DFT results

SnSi₄C₅ in P3m1
functional: PBEsol
lowest zone-centre optic mode frequency (negative when imaginary): 100.4 1/cm
mean high-frequency relative permittivity: 7.674
direction-averaged lattice contribution to the thermal conductivity at 300 K: 140.3 W/(m·K)
lattice thermal conductivity perpendicular to the c axis at 300 K: 183.7 W/(m·K)
mean κ_lat of the monoisotopic crystal at T = 300 K: 175.1 W/(m·K)
orientationally averaged refractive index in the long-wavelength limit: 2.770

MgHg2Zn2S5 in I-4m2
functional: vdW-DF-C09
mh* (harmonic average over directions): 0.341 m_e